Q: What does GGA-PBEsol give for ordered Ga0.6In0.4Bi (I-4m2)?
A: The density of electronic states g(E) within roughly 0.2 eV on either side of the Fermi level is 0.130 states/eV per atom, the Voigt–Reuss–Hill shear modulus is 16.12 GPa, the Young's modulus (Voigt–Reuss–Hill average) is 42.51 GPa, the C11 is 62.15 GPa, the C12 is 23.17 GPa and the C13 is 31.75 GPa.

Q: What does HISS give for ordered Ta1.5Nb0.5Cr (P4/mmm) (in the Ta3NbMo2 lattice)?
A: The density of electronic states g(E) within roughly 0.2 eV on either side of the Fermi level is 0.840 states/eV per atom.

Q: What does GW (G0W0@PBEsol) give for MnGa (Pm-3m)?
A: The density of electronic states g(E) within roughly 0.2 eV on either side of the Fermi level is 0.887 states/eV per atom and the spin polarisation of the electronic states near the Fermi level is -40.47 %.

Task: estimate the HSE06 hybrid DFT result for Zr2AlO (P63/mmc).
Answer: density of electronic states g(E) within roughly 0.2 eV on either side of the Fermi level 0.435 states/eV per atom